FeIr$_{4}$Rh$_{3}$ (010) [C2/m, no. 12], 5.4 Å film; optB88-vdW; density of states within about 0.2 eV of the Fermi level: 1.656 states/eV per atom; spin polarisation near the Fermi level: -1.01 %; largest spin moment on one atom: 3.020 μB
CdInSbSe, (11-20) film, about 9 Å thick (on the ordered crystal's own axes), with P for the outermost Sb; GGA-PBEsol; ionization potential: 5.35 eV
Ti3Pt [Pm-3n], Cd substituting for Ti, 4.17% Cd; HSE12; density of states within about 0.4 eV of the Fermi level: 0.631 states/eV per atom
Ca2Zn2SiGe [P-6m2], neutral Zn vacancy (next to 3 Si), 24-atom cell; DFT-LDA; density of states within about 0.4 eV of the Fermi level: 0.296 states/eV per atom